At the transition-state theory on r²SCAN-D4//PBE0-D3(BJ) level, the gas-phase reaction BMe2(NHiPr) → BHMe2 + HN=CMe2 (remark: not checked against measurements; the saddle lies below the separated products) shows a common logarithm of the unimolecular rate coefficient in the high-pressure limit (s⁻¹), 200 °C of -10.1, a common logarithm of the unimolecular rate coefficient in the high-pressure limit (s⁻¹), 300 °C of -6.0 and a common logarithm of the unimolecular rate coefficient in the high-pressure limit (s⁻¹), 400 °C of -3.1. According to transition-state theory on r²SCAN-D4//PBE0-D3(BJ), the gas-phase reaction SeH(NiPr2) → SeH(NHiPr) + propene (remark: not checked against measurements) has a common logarithm of the unimolecular rate coefficient in the high-pressure limit (s⁻¹), 200 °C of -12.4, a common logarithm of the unimolecular rate coefficient in the high-pressure limit (s⁻¹), 300 °C of -7.9 and a common logarithm of the unimolecular rate coefficient in the high-pressure limit (s⁻¹), 400 °C of -4.6. According to transition-state theory on PBE0-D3(BJ), the gas-phase reaction SnH3Ph → SnH2 + C6H6 (remark: not checked against measurements) has a common logarithm of the unimolecular rate coefficient in the high-pressure limit (s⁻¹), 200 °C of -9.9, a common logarithm of the unimolecular rate coefficient in the high-pressure limit (s⁻¹), 300 °C of -5.9 and a common logarithm of the unimolecular rate coefficient in the high-pressure limit (s⁻¹), 400 °C of -3.1. According to transition-state theory on ωB97M(2)//PBE0-D3(BJ), the gas-phase reaction Sn(vinyl)4 → SnH(vinyl)3 + C2H2 (remark: not checked against measurements) has a common logarithm of the unimolecular rate coefficient in the high-pressure limit (s⁻¹), 200 °C of -24.4, a common logarithm of the unimolecular rate coefficient in the high-pressure limit (s⁻¹), 300 °C of -17.8 and a common logarithm of the unimolecular rate coefficient in the high-pressure limit (s⁻¹), 400 °C of -13.1. According to transition-state theory on ωB97M(2)//PBE0-D3(BJ), the gas-phase reaction In(OiPr)3 → InH(OiPr)2 + Me2CO (remark: not checked against measurements) has a common logarithm of the unimolecular rate coefficient in the high-pressure limit (s⁻¹), 200 °C of 0.0, a common logarithm of the unimolecular rate coefficient in the high-pressure limit (s⁻¹), 300 °C of 2.6 and a common logarithm of the unimolecular rate coefficient in the high-pressure limit (s⁻¹), 400 °C of 4.4. At the transition-state theory on ωB97M(2)//PBE0-D3(BJ) level, the gas-phase reaction Y(nPr)3 → YH(nPr)2 + propene (remark: not checked against measurements; the saddle lies below the separated products) shows a common logarithm of the unimolecular rate coefficient in the high-pressure limit (s⁻¹), 200 °C of 5.5, a common logarithm of the unimolecular rate coefficient in the high-pressure limit (s⁻¹), 300 °C of 6.9 and a common logarithm of the unimolecular rate coefficient in the high-pressure limit (s⁻¹), 400 °C of 7.9. At the transition-state theory on ωB97M(2)//PBE0-D3(BJ) level, the gas-phase reaction AlEtCl2 → AlHCl2 + C2H4 (remark: not checked against measurements) shows a common logarithm of the unimolecular rate coefficient in the high-pressure limit (s⁻¹), 200 °C of -5.6, a common logarithm of the unimolecular rate coefficient in the high-pressure limit (s⁻¹), 300 °C of -2.4 and a common logarithm of the unimolecular rate coefficient in the high-pressure limit (s⁻¹), 400 °C of -0.1. According to transition-state theory on ωB97M(2)//PBE0-D3(BJ), the gas-phase reaction GaH2(SiH3) → GaH + SiH4 (remark: not checked against measurements) has a common logarithm of the unimolecular rate coefficient in the high-pressure limit (s⁻¹), 200 °C of -5.4, a common logarithm of the unimolecular rate coefficient in the high-pressure limit (s⁻¹), 300 °C of -2.3 and a common logarithm of the unimolecular rate coefficient in the high-pressure limit (s⁻¹), 400 °C of -0.1.